Simulation summary

r2SCAN predicts that LiLaMn2F8 (I422) has a magnetization M of 0.0 μB/atom.
WC predicts that Sc5InN6 (P2/m) (ε_biax = +2.4% in the (001) plane, all other strains zero) has a directionally averaged hole effective mass (harmonic mean) of 0.418 m0.